Computed values

Mo substituting for Al at the Σ5 (310)[001] symmetric tilt grain boundary in CsCl-type RuAl, most stable site, one solute atom per 0.84 nm² by r²SCAN → r_min(Mo–Ru) measured from the solute 2.54 Å, r_min(Mo–Al) measured from the solute 2.84 Å, net atomic charge of the Mo solute (Bader) 0.88 e, Voronoi cell volume of the Mo solute 13.6 Å3